Simulation summary

r2SCAN+rVV10 run on α-cristobalite SiO2(101) with 4.9 single silanols per nm², loss peak (mostly the O-H stretch of OH bonded to Hf; the higher in wavenumber of 2 such) in the infrared difference spectrum (after less before, reacting groups only, field normal to the surface, 20 cm-1 line width) of the step Hf-O-H* + HfCl4 → Hf-O-HfCl3* + HCl (earlier: HfCl4 binds at O-H and loses Cl as HCl, then H2O replaces the grafted group's Cl with OH, releasing HCl (three times)), 1.6 nm² cell (remark: such values missed their lab check in r2SCAN+rVV10; the product may have lower forms) finished: ω_harm = 3928 cm^-1